The (10-10) facet of hexagonal TaN in P-62m (7.5-Å-thick slab) was studied in PET-MAD-S 1.6 (machine-learned potential), where its E_surf equals 2.9 J/m^2.
The (100) facet of α-cristobalite SiO2 in P41212 (7.6-Å-thick slab) was studied in GGA-PBE, where its E_surf equals 0.5 J/m^2. When SiO2 (amorphous) is measured, the mean surface energy is 0.26 J/m² (296 K, total surface energy, anhydrous, heat of solution).
Within PET-MAD-S 1.6 (machine-learned potential), the (100) facet of behierite (BTaO4) (9.3-Å-thick slab) is found to have an E_surf of 1.5 J/m^2.
The (10-10) facet of NiAs-type BiNi in P63/mmc (7.1-Å-thick slab) was studied in PW91 (remark: doubtful: it includes the strain energy of another functional's geometry), where its E_surf equals 0.7 J/m^2.
Within MACE-MPA-0 (machine-learned potential), the (010) facet of monoclinic Sc2AlInN4 in Cm (6.3-Å-thick slab) is found to have an E_surf of 1.8 J/m^2.
Within GGA-PBEsol, the (10-10) facet of trigonal MnNbAs2 in P-3m1 (9.3-Å-thick slab) (remark: doubtful: it includes the strain energy of another functional's geometry) is found to have an E_surf of 1.3 J/m^2.
The (001) facet of monoclinic HfO2 in P21/c (5.3-Å-thick slab) was studied in LDA (remark: doubtful: it includes the strain energy of another functional's geometry), where its E_surf equals 1.9 J/m^2.
The (11-20) surface of GaAlAs2 in P3m1 (4.0 Å film) was studied in PET-MAD-S 1.6+D3(BJ) (machine-learned potential), where its E_surf equals 0.7 J/m^2.
Within GGA-PBE, the (100) facet of monoclinic Ga2O3 (17.9-Å-thick slab) (remark: doubtful: it includes the strain energy of another functional's geometry) is found to have an E_surf of 0.4 J/m^2.
Within r²SCAN, the (11-20) facet of trigonal Cd2PCl in P3m1 (4.3-Å-thick slab) is found to have an E_surf of 0.2 J/m^2.
Within r²SCAN, the (10-10) surface of PdTe2 in P-3m1 (10.6 Å film) (remark: doubtful: it includes the strain energy of another functional's geometry) is found to have an E_surf of 0.4 J/m^2.
The (10-10) facet of wurtzite MgTe (7.9-Å-thick slab) was studied in LAK (remark: doubtful: it includes the strain energy of another functional's geometry), where its E_surf equals 0.4 J/m^2.